* a free-standing (110) film of 6 cation layers cut from tetragonal (P42/nmc) ZrO2, indexed on a 3.6 × 3.6 × 5.2 Å cell, with 2 NH3 taken up on each face per 26 Å² cell: HSE06 on r2SCAN+rVV10 geometries (remark: not checked against measurements; it may have no barrier to the lower form; sensitive to the arrangement of H; only metastable; the k-mesh can miss a band edge) VBM depth below the mean vacuum level of the two faces 5.62 eV, electron affinity averaged over both surfaces 0.66 eV, calculated energy band gap (counting any surface states) 4.97 eV